* Σ5 (001) twist grain boundary in fcc Ag: PBEsol (remark: the same calculation in r2SCAN missed its lab check) γ_GB 0.544 J/m^2
* hcp Ru bicrystal boundary of symmetric tilt type, GB plane (11-24), tilt axis [1-100]: r²SCAN (remark: this method missed its lab check) γ_GB 1.985 J/m^2, interface excess volume per area 0.33 Å